Crystal; System; Functional; Remark; Result
β-Si3N4(0001) functionalized with 6.0 NH2 and 6.0 NH per square nanometer; "reaction Si-N-H* + Ti(NMe2)4 → Si-N-Ti(NMe2)3* + HNMe2 (next cycle's ligand exchange; following N-H* + SiCl4 → N-SiCl3* + HCl and then N-SiCl3* + NH3 → N-SiCl2(NH2)* + HCl and then N-SiCl2(NH2)* + NH3 → N-SiCl(NH2)2* + HCl and then N-SiCl(NH2)2* + NH3 → N-Si(NH2)3* + HCl; the grafted Si is bonded to one NH of the surface), 1.50 nm² surface cell"; transition-state theory on HSE06-D3(BJ)//r²SCAN+rVV10; r2SCAN+rVV10 missed its lab check on barriers; "log10 of the rate constant of crossing the barrier in s⁻¹ (from the adsorbed state, 100 °C) 3.5; log10 of the rate constant of crossing the barrier in s⁻¹ (from the adsorbed state, 200 °C) 5.3; log10 of the rate constant of crossing the barrier in s⁻¹ (from the adsorbed state, 300 °C) 6.5; log10 of the rate constant of crossing the barrier in s⁻¹ (from the adsorbed state, 400 °C) 7.3"
α-cristobalite SiO2(101) slab terminated by 4.9 single Si–OH groups per nm² of surface; "etch step (*O)SiF3 + HBr(g) → *OH + SiBrF3(g) (HBr breaking the last Si-O back bond; once the site has reacted with 2 HF), 1.63 nm² supercell"; transition-state theory on r²SCAN+rVV10; "this method missed its lab check on barriers; a higher saddle may lie on the way; the saddle covers only a later part of the step"; "log10 of the rate constant of crossing the barrier in s⁻¹ (from the adsorbed state, 25 °C) -10.1; log10 of the rate constant of crossing the barrier in s⁻¹ (from the adsorbed state, 250 °C) -0.2; log10 of the rate constant of crossing the barrier in s⁻¹ (from the adsorbed state, 600 °C) 5.2"
otherwise clean germanium(111)-2×2 with adatoms; reaction CH3* + H* → CH4(g) (recombinative desorption) at an adatom and the nearest rest atom (Ge-CH3 and Ge-H), surface cell area 1.66 nm²; transition-state theory on r²SCAN+rVV10; this method missed its lab check on barriers; "log10 of the rate constant of crossing the barrier in s⁻¹ (300 °C) -6.4; log10 of the rate constant of crossing the barrier in s⁻¹ (400 °C) -3.5; log10 of the rate constant of crossing the barrier in s⁻¹ (500 °C) -1.3"
H-terminated Si0.5Ge0.5(100)-(2×1) with one H per dimer atom; etch step (*GeH)(*Si)2Si(OH) + H2O(g) + H2O(g) → (*Si)2Si(OH)2 + *GeH2 + H2O(g) (H2O breaking the Si-Ge dimer bond, with a second H2O as the proton's relay), 1.22 nm² surface cell, reaction at Si breaking its 2.47 Å bond, initial-state bond distances 1.66 Å (O), 2.35 Å (Si), 2.36 Å (Si) and 2.47 Å (Ge); transition-state theory on HSE06-D3(BJ)//r²SCAN+rVV10 with a ωB97M-V cluster correction; "r2SCAN+rVV10 missed its lab check on barriers; one random arrangement of the alloy; the saddle may be that of another motion"; "log10 of the rate constant of crossing the barrier in s⁻¹ (from the adsorbed state, 25 °C) -4.4; log10 of the rate constant of crossing the barrier in s⁻¹ (from the adsorbed state, 250 °C) 2.3; log10 of the rate constant of crossing the barrier in s⁻¹ (from the adsorbed state, 600 °C) 5.8"